First-principles data

formula & space group & system & method & remark & surface energy [J/m2] \\
\hline
Ga₂Pt₃Te₂ & R-3m & (10-14)-oriented surface & PBEsol & perhaps lowered by a distortion & 0.56 \\
AlGd & Pbcm & (131)-oriented surface & r2SCAN & - & 1.17 \\
Ga₂Y₂SrO₇ & I4/mmm & (001)-oriented surface & r2SCAN+rVV10 & - & 1.46 \\
Au₅Ca₆ & Immm & (112)-oriented surface & r2SCAN & - & 0.70 \\